Calculated properties

## ordered Sr₁.₅Ca₁.₅Zn (Pmm2, no. 25)
r2SCAN results
mean density of states in a window of roughly ±0.4 eV centred on E_F: 0.915 states/eV per atom
energy difference ΔE with respect to the Pmma ordered configuration: -3.113 meV atom⁻¹

## PbSi₆C₃Ge₄ (Imm2, no. 44)
PBEsol results
mean density of states in a window of roughly ±0.4 eV centred on E_F: 0.248 states/eV per atom

## Sn₃ZnN₂ (P6₃/mmc, no. 194)
optB88-vdW results
mean density of states in a window of roughly ±0.4 eV centred on E_F: 0.281 states/eV per atom

## MgCoNi₃O₈ (R3̄m, no. 166)
PBEsol results
mean density of states in a window of roughly ±0.4 eV centred on E_F: 0.678 states/eV per atom

## MgCdRh₈Zn₄Si₂ (I4/mmm, no. 139)
PBEsol results
mean density of states in a window of roughly ±0.4 eV centred on E_F: 0.344 states/eV per atom

## Sn₃Se₄ (Pbam, no. 55)
mBEEF results
mean density of states in a window of roughly ±0.4 eV centred on E_F: 0.108 states/eV per atom

## AlCoAg₁₄ (Cmmm, no. 65)
r2SCAN results
mean density of states in a window of roughly ±0.4 eV centred on E_F: 0.364 states/eV per atom
spin polarization ratio near the Fermi energy: -31.24 %
maximum local spin moment: 1.967 μ_B

## TiWS₃Se (P3m1, no. 156), using the NbWS₃Se cell parameters
r2SCAN-L results
mean density of states in a window of roughly ±0.4 eV centred on E_F: 0.284 states/eV per atom

## Mg₄La₄BiAs₃O₂ (Amm2, no. 38)
r2SCAN+D3(BJ)-ATM results
mean density of states in a window of roughly ±0.4 eV centred on E_F: 0.441 states/eV per atom

## Zr₃Pd₂Si₃ (Cmcm, no. 63)
PBEsol results
mean density of states in a window of roughly ±0.4 eV centred on E_F: 0.446 states/eV per atom

## IrAsO₄ (C2/c, no. 15)
optB88-vdW results
mean density of states in a window of roughly ±0.4 eV centred on E_F: 0.405 states/eV per atom

## Zr₂Ti₄TaMoGe₄ (I4mm, no. 107)
r2SCAN results
mean density of states in a window of roughly ±0.4 eV centred on E_F: 0.690 states/eV per atom
polycrystalline shear modulus in the Voigt-Reuss-Hill approximation: 63.13 GPa
modulus of elasticity (Hill average): 166.6 GPa
single-crystal elastic constant C11: 271.9 GPa
single-crystal elastic constant C12: 75.07 GPa
single-crystal elastic constant C13: 98.82 GPa

## Y₄Au₄SiGe₃ (Cm, no. 8)
r2SCAN results
mean density of states in a window of roughly ±0.4 eV centred on E_F: 0.400 states/eV per atom

## Si₄Ge₇C₅ (Pm, no. 6)
r2SCAN results
mean density of states in a window of roughly ±0.4 eV centred on E_F: 0.198 states/eV per atom

## Sr₆TaO₈ (Fm3̄m, no. 225), under biaxial strain of -3% in the (001) plane, other dimensions fixed
PBEsol results
mean density of states in a window of roughly ±0.4 eV centred on E_F: 0.292 states/eV per atom
total energy per atom referenced to zero strain: 20.85 meV atom⁻¹
average of the two in-plane principal stresses (tension taken as positive): -6.996 GPa

## TiW₄Se₁₀ (P3̄m1, no. 164)
r2SCAN+rVV10 results
mean density of states in a window of roughly ±0.4 eV centred on E_F: 0.427 states/eV per atom